crystal & space group & case & theory & electron affinity [eV] \\
\hline
ZnIn2SnP4 & I-42m & (101) surface, ending in half a plane of Zn over P, from the bulk band edges & HSE & 4.1 \\
Ta2Mo2O11 & R-3m & (0001) surface, ending in O over Mo, from the bulk band edges & HSE & 5.7 \\
Cd4Te3S & Pmn21 & (110) surface, ending in CdS over CdTe, from the bulk band edges & HSE & 4.2 \\
YOF & Pnma, no. 62 & (101) surface plane, terminated by F (out of YF), with Y (out of YF) and O beneath, from the bulk band edges & HSE & 0.1 \\
PbBPO5 & P3121 & (10-10) surface, ending in O over O and PbP, from the bulk band edges & HSE & 3.0 \\
Ce$_{2}$NCl$_{3}$ & Ibam, no. 72 & (110) surface plane, terminated by a half layer of Cl, with Cl beneath, from the bulk band edges & r²SCAN+U & 2.8 \\
MgPdF$_{6}$ & R$\bar{3}$, no. 148 & (0001) surface plane, terminated by a half layer of Mg, with 3 F beneath, from the bulk band edges & HSE & 7.7 \\
Ag$_{2}$InGaSe$_{4}$ & I$\bar{4}$, no. 82 & (101) surface plane, Ag-terminated, with Se beneath, from the bulk band edges & r²SCAN+rVV10 & 4.9 \\
Al$_{2}$BiAs & I$\bar{4}$2d, no. 122 & (001) surface plane, terminated by a half layer of Al, with BiAs beneath, from the bulk band edges & HSE & 3.9 \\
corundum-type Mg4Ta2O9 & P-3c1 & (10-11) surface, ending in O (out of 3 O) over Mg (out of Mg2Ta), O (out of 3 O), 2 O (out of 3 O), MgTa (out of Mg2Ta), 2 O (out of 3 O) and Mg2Ta, from the bulk band edges & HSE & 1.9 \\
Sr$_{2}$LaSbO$_{6}$ & P2$_{1}$/c, no. 14 & (001) surface plane, O-terminated, with O and LaSb beneath, from the bulk band edges & r²SCAN & 0.9 \\
stannite Ag$_{2}$CdSnS$_{4}$ & - & (103) surface plane, Ag-terminated, with S beneath, from the bulk band edges & HSE & 4.9 \\